1. As6 Ca3 Hf1 Sc2 (C2/m), (0 1 0)-oriented surface, film 5.9 angstroms in thickness: DFT (PBEsol) calculated band gap 0.00 eV
2. Co3 Mo1 Ti4 (P4/mmm), (1 1 0)-oriented surface, film 6.4 angstroms in thickness: DFT (r2SCAN) calculated band gap 0.00 eV
3. CoNiCu6 (P3m1): hybrid DFT (HSE06) calculated band gap 0.00 eV
4. Ni3Bi2Te2 (C2/m), (110) surface, 11.3 Å film: vdW-DF3-opt1 calculated band gap 0.00 eV
5. Ag1 Al1 S1 Te1 (I212121): DFT (PBEsol) calculated band gap 0.95 eV
6. Ag1 Ca1 Sr1 (C2/m), (1 1 0)-oriented surface, film 12.1 angstroms in thickness: hybrid DFT (HSE06) calculated band gap 0.00 eV
7. ScPtIn2 (I4/mmm), (100) surface, 9.0 Å film: hybrid DFT (HSE06) calculated band gap 0.00 eV
8. β-TaNO, (1 0 0)-oriented surface, film 4.9 angstroms in thickness: HSEsol calculated band gap 2.08 eV [experiment: bulk TaNO (P21/c): band gap = 2.5 eV (approximate value)]
9. ZrV2Ru3 (P4/mmm), (110) surface, 6.3 Å film: mBEEF calculated band gap 0.00 eV
10. Ru1 Sc2 Zn2 (I4/mmm), (1 0 1)-oriented surface, film 12.6 angstroms in thickness: hybrid DFT (HSE06) calculated band gap 0.00 eV
11. Cl1 F1 Hf1 O6 P2 (P3m1): evGW0@PBEsol calculated band gap 8.44 eV
12. Ta2Mo2CN (P-3m1), (10-10) surface, 13.4 Å film: DFT (PBEsol) calculated band gap 0.00 eV
13. tolovkite (IrSbS) (P213): HISS calculated band gap 2.60 eV
14. CrCo2 (Cmcm), (001) surface, 9.8 Å film: DFT (r2SCAN) (remark: doubtful) calculated band gap 0.00 eV
15. H2 Pd1 Zr2 (I4/mmm), (1 0 0)-oriented surface, film 9.5 angstroms in thickness: DFT (r2SCAN) calculated band gap 0.00 eV
16. Al1 Ga1 Se1 Te3 Zn1 (P1): HSEsol calculated band gap 2.08 eV